Simulation summary

| Compound | Symmetry | System | Theory | Remark | Result |
|---|---|---|---|---|---|
| cubic Sr4Bi6O19 | I23 | electrons | HSE06 + SOC | - | Seebeck coefficient at 900 K (doping 1e+18 per cm³) -513 μV/K; Seebeck coefficient at 900 K (doping 1e+19 per cm³) -317 μV/K; Seebeck coefficient at 900 K (doping 1e+20 per cm³) -140 μV/K |
| MgHfF6 | Fm-3m | electrons | r²SCAN + SOC | The electrons are so heavy that they may hop rather than move in bands, which the calculation assumes | Seebeck coefficient at 900 K (doping 1e+18 per cm³) -913 μV/K; Seebeck coefficient at 900 K (doping 1e+19 per cm³) -715 μV/K; Seebeck coefficient at 900 K (doping 1e+20 per cm³) -517 μV/K; Seebeck coefficient at 900 K (doping 1e+21 per cm³) -318 μV/K |
| monoclinic palladium dinitrate | P2_1/c | holes | HSE06 + SOC | - | Seebeck coefficient at 900 K (doping 1e+18 per cm³) 809 μV/K; Seebeck coefficient at 900 K (doping 1e+19 per cm³) 610 μV/K; Seebeck coefficient at 900 K (doping 1e+20 per cm³) 412 μV/K; Seebeck coefficient at 900 K (doping 1e+21 per cm³) 211 μV/K |
| rhombohedral La3BiTe3 | R-3 | holes | HSE06 + SOC | - | Seebeck coefficient at 900 K (doping 1e+18 per cm³) -51 μV/K; Seebeck coefficient at 900 K (doping 1e+19 per cm³) 192 μV/K; Seebeck coefficient at 900 K (doping 1e+20 per cm³) 240 μV/K; Seebeck coefficient at 900 K (doping 1e+21 per cm³) 72 μV/K |
| orthorhombic AgHg2BS4 | Pmn2_1 | electrons | HSE06 + SOC | - | Seebeck coefficient at 900 K (doping 1e+18 per cm³) -416 μV/K; Seebeck coefficient at 900 K (doping 1e+19 per cm³) -226 μV/K; Seebeck coefficient at 900 K (doping 1e+20 per cm³) -82 μV/K |
| Mg2GeS4 | Pnma | holes | HSE06 + SOC | - | Seebeck coefficient at 900 K (doping 1e+18 per cm³) 777 μV/K; Seebeck coefficient at 900 K (doping 1e+19 per cm³) 578 μV/K; Seebeck coefficient at 900 K (doping 1e+20 per cm³) 381 μV/K; Seebeck coefficient at 900 K (doping 1e+21 per cm³) 192 μV/K |
| chalcopyrite copper gallium ditelluride | I-42d | holes | HSE06 + SOC | - | Seebeck coefficient at 900 K (doping 1e+18 per cm³) 587 μV/K; Seebeck coefficient at 900 K (doping 1e+19 per cm³) 392 μV/K; Seebeck coefficient at 900 K (doping 1e+20 per cm³) 208 μV/K; Seebeck coefficient at 900 K (doping 1e+21 per cm³) 83 μV/K |
| monoclinic AgZn2GaSe4 | Pm | electrons | HSE06 + SOC | - | Seebeck coefficient at 900 K (doping 1e+18 per cm³) -281 μV/K; Seebeck coefficient at 900 K (doping 1e+19 per cm³) -199 μV/K; Seebeck coefficient at 900 K (doping 1e+20 per cm³) -78 μV/K |
| Cu2ZnGeSe2S2 | Pmn21 | holes | HSE06 + SOC | - | Seebeck coefficient at 900 K (doping 1e+18 per cm³) 650 μV/K; Seebeck coefficient at 900 K (doping 1e+19 per cm³) 454 μV/K; Seebeck coefficient at 900 K (doping 1e+20 per cm³) 267 μV/K; Seebeck coefficient at 900 K (doping 1e+21 per cm³) 127 μV/K |
| orthorhombic C5A3 | Cmc2_1 | electrons | r²SCAN + SOC | - | Seebeck coefficient at 900 K (doping 1e+18 per cm³) -535 μV/K; Seebeck coefficient at 900 K (doping 1e+19 per cm³) -338 μV/K; Seebeck coefficient at 900 K (doping 1e+20 per cm³) -157 μV/K |
| monoclinic Sr2Hf3O8 | C2/m | holes | r²SCAN + SOC | - | Seebeck coefficient at 900 K (doping 1e+18 per cm³) 831 μV/K; Seebeck coefficient at 900 K (doping 1e+19 per cm³) 633 μV/K; Seebeck coefficient at 900 K (doping 1e+20 per cm³) 435 μV/K; Seebeck coefficient at 900 K (doping 1e+21 per cm³) 240 μV/K |
| B1 scandium monoarsenide | - | electrons | r²SCAN + SOC | The undoped crystal's own electrons and holes change the coefficient by 10 μV/K or more up to 10²¹ per cm³ at 300 K, up to 10²¹ at 600 K and up to 10²¹ at 900 K, and the second set's often at heavier doping and lower temperature too. Those values hang on the overlap, and on giving electrons and holes the same relaxation time. r2SCAN can close a real gap. HSE06 gives these bands no gap | Seebeck coefficient at 900 K (doping 1e+18 per cm³) -14 μV/K; Seebeck coefficient at 900 K (doping 1e+19 per cm³) -14 μV/K; Seebeck coefficient at 900 K (doping 1e+20 per cm³) -15 μV/K; Seebeck coefficient at 900 K (doping 1e+21 per cm³) -22 μV/K |
| monoclinic Zn3SeS2 | Cc | electrons | HSE06 + SOC | - | Seebeck coefficient at 900 K (doping 1e+18 per cm³) -418 μV/K; Seebeck coefficient at 900 K (doping 1e+19 per cm³) -227 μV/K; Seebeck coefficient at 900 K (doping 1e+20 per cm³) -80 μV/K |
| monoclinic CaTa2O3(PO4)2 | C2/c | holes | r²SCAN + SOC | - | Seebeck coefficient at 900 K (doping 1e+18 per cm³) 813 μV/K; Seebeck coefficient at 900 K (doping 1e+19 per cm³) 615 μV/K; Seebeck coefficient at 900 K (doping 1e+20 per cm³) 417 μV/K; Seebeck coefficient at 900 K (doping 1e+21 per cm³) 228 μV/K |
| orthorhombic LiSrBS3 | Pnma | electrons | HSE06 + SOC | - | Seebeck coefficient at 900 K (doping 1e+18 per cm³) -680 μV/K; Seebeck coefficient at 900 K (doping 1e+19 per cm³) -483 μV/K; Seebeck coefficient at 900 K (doping 1e+20 per cm³) -289 μV/K; Seebeck coefficient at 900 K (doping 1e+21 per cm³) -122 μV/K |
| orthorhombic yttrium indate | - | holes | HSE06 + SOC | - | Seebeck coefficient at 900 K (doping 1e+18 per cm³) 742 μV/K; Seebeck coefficient at 900 K (doping 1e+19 per cm³) 544 μV/K; Seebeck coefficient at 900 K (doping 1e+20 per cm³) 349 μV/K; Seebeck coefficient at 900 K (doping 1e+21 per cm³) 178 μV/K |